DFT results

r2SCAN+rVV10 run on Ru(0001)-(2×2) with 0.25 ML of O in hcp sites, surface O atom (bonded to 3 Ru, and to Al of the adsorbate; 0.1 Å above the adsorbate-free surface's top heavy atom) beside intact adsorbed AlMeCl2, adsorption density 0.99 nm⁻² finished: length of the shortest oxygen–ruthenium bond = 2.07 Å, length of the longest oxygen–ruthenium bond = 2.19 Å, O(surface)-Al(adsorbate) bond distance = 1.77 Å